Crystal  Space group  System  Method  Formation energy E_f [eV]
FeNiB2  I-4m2  neutral point defect v_Fe, 32-atom cell, from the pure elements  PET-OMat-S (machine-learned potential)  1.87